DFT results

When scheelite-type HfSiO4 is calculated with HSE06+BSE, the electron–hole binding energy of the lowest direct excitonic state is 0.855 eV, the lowest bright exciton energy is 6.011 eV and the refractive index at λ = 589 nm from the Bethe–Salpeter equation is 2.032.
When TaLaBa2O6 (R-3, #148) ((0001) biaxial strain, ε = -3%) is calculated with HSE06+BSE (remark: doubtful), the electron–hole binding energy of the lowest direct excitonic state is 0.651 eV, the lowest bright exciton energy is 4.753 eV and the refractive index at λ = 589 nm from the Bethe–Salpeter equation is 2.188.
When PbLa2SrO6 (R-3, #148) is calculated with HSE06+BSE (remark: doubtful), the electron–hole binding energy of the lowest direct excitonic state is 0.965 eV, the lowest bright exciton energy is 3.854 eV and the refractive index at λ = 589 nm from the Bethe–Salpeter equation is 2.111.
When C5P4 (R3c) is calculated with HSE06+BSE, the electron–hole binding energy of the lowest direct excitonic state is 0.991 eV and the lowest bright exciton energy is 2.798 eV.
When CaSrSSe (R3m, #160) is calculated with HSE06+BSE, the electron–hole binding energy of the lowest direct excitonic state is 0.361 eV, the lowest bright exciton energy is 3.462 eV and the refractive index at λ = 589 nm from the Bethe–Salpeter equation is 2.446.
We ran HSE06+BSE on ScLi2O2F (P-3m1, #164) and found that its electron–hole binding energy of the lowest direct excitonic state is 1.221 eV, its lowest bright exciton energy is 5.348 eV and its refractive index at λ = 589 nm from the Bethe–Salpeter equation is 1.891.
When MgSiF6 (Fm-3m, #225) is calculated with HSE06+BSE, the electron–hole binding energy of the lowest direct excitonic state is 2.116 eV and the refractive index at λ = 589 nm from the Bethe–Salpeter equation is 1.389.
When CaSO4 (I41/amd, #141) is calculated with HSE06+BSE, the electron–hole binding energy of the lowest direct excitonic state is 1.264 eV and the refractive index at λ = 589 nm from the Bethe–Salpeter equation is 1.721. In the lab, CaSO4 (anhydrite, Cmcm) shows a refractive index of 1.575 (at 589 nm, single value).
We ran HSE06+BSE on Sr2NaO6I (Fm-3m, #225) and found that its electron–hole binding energy of the lowest direct excitonic state is 1.195 eV and its refractive index at λ = 589 nm from the Bethe–Salpeter equation is 1.862.
We ran HSE06+BSE on ZrTiBa2O6 (Amm2, #38) and found that its electron–hole binding energy of the lowest direct excitonic state is 0.807 eV and its refractive index at λ = 589 nm from the Bethe–Salpeter equation is 2.230.
We ran HSE06+BSE on Nb2LuLaO8 (I-4, #82) (remark: doubtful) and found that its electron–hole binding energy of the lowest direct excitonic state is 0.880 eV, its lowest bright exciton energy is 5.047 eV and its refractive index at λ = 589 nm from the Bethe–Salpeter equation is 2.195.
When ZnBa2O3 (Immm, #71) is calculated with G0W0+BSE, the electron–hole binding energy of the lowest direct excitonic state is 0.504 eV and the refractive index at λ = 589 nm from the Bethe–Salpeter equation is 2.255.
When rocksalt CaO (uniaxial [110] strain of -0.8%) is calculated with HSE06+BSE, the electron–hole binding energy of the lowest direct excitonic state is 0.471 eV, the lowest bright exciton energy is 5.182 eV and the refractive index at λ = 589 nm from the Bethe–Salpeter equation is 2.018. Measurements on unstrained CaO (NaCl type, Fm-3m) find a refractive index of 1.84 (average over various wavelengths).
When MgRbAsCl6 (P312, #149) is calculated with HSE06+BSE, the electron–hole binding energy of the lowest direct excitonic state is 1.179 eV, the lowest bright exciton energy is 3.381 eV and the refractive index at λ = 589 nm from the Bethe–Salpeter equation is 2.047.
When AgLi3Cl4 (R3m, #160) ((0001) biaxial strain, ε = +2%) is calculated with G0W0+BSE, the electron–hole binding energy of the lowest direct excitonic state is 1.160 eV, the lowest bright exciton energy is 4.377 eV and the refractive index at λ = 589 nm from the Bethe–Salpeter equation is 1.668.
When B2ClBr5 (Pm, #6) is calculated with HSE06+BSE, the electron–hole binding energy of the lowest direct excitonic state is 2.888 eV and the lowest bright exciton energy is 3.705 eV.